Calculated properties

We ran PBEsol on the band of the bend of OH bonded to Si (mixed with the Si-O stretch of OH bonded to Si; the lower in wavenumber of 2 such; 3 modes per cell) at the reacting site before the step O-H* + Si(nPr)Cl3 → O-Si(nPr)Cl2* + HCl on hydroxylated α-cristobalite SiO₂(101) (single silanols, 4.9 OH/nm²) (lateral cell size 1.6 nm²) (remark: not checked against measurements) and found that its per-cell infrared absorption intensity for light polarized normal to the surface is 180 km/mol. We ran rev-vdW-DF2 on the band of the Si-H stretch of SiH bonded to three Si (3 modes per cell) at the reacting site before the step Si-H* + Si(nPr)Cl3 → Si-Si(nPr)Cl2* + HCl on Si(100)-(2×1):H with one H bonded to each Si of every dimer (lateral cell size 1.2 nm²) (remark: not checked against measurements) and found that its per-cell infrared absorption intensity for light polarized normal to the surface is 52 km/mol.